First-principles data

Task: estimate the GGA-PBEsol result for BiSb3Te6 (P21/m).
Answer: E_form -0.10 eV per atom

Q: What does r2SCAN-L give for BaCuMg (P4/nmm) (remark: doubtful: it includes the strain energy of another functional's geometry)?
A: The E_form is -0.05 eV per atom.

Task: estimate the r²SCAN result for NbNiSi (Pnma).
Answer: E_form -0.76 eV per atom

Q: What does GGA-PBEsol give for Pb7S5Se2 (P-1) (remark: doubtful: it relaxed to a cell whose proportions differ from the given one's by over 8%)?
A: The E_form is -0.55 eV per atom.

Q: What does r2SCAN-L give for CrRh2 (Cmcm) (remark: doubtful: it includes the strain energy of another functional's geometry)?
A: The E_form is -0.04 eV per atom.

Task: estimate the LDA result for BiGaO3 (Pnma) (remark: doubtful: it includes the strain energy of another functional's geometry).
Answer: E_form -1.86 eV per atom

Q: What does r²SCAN give for VMoSi (P-62m)?
A: The E_form is -0.39 eV per atom.

Task: estimate the GGA-PBEsol result for Al3CuNb2 (P63/mmc).
Answer: E_form -0.41 eV per atom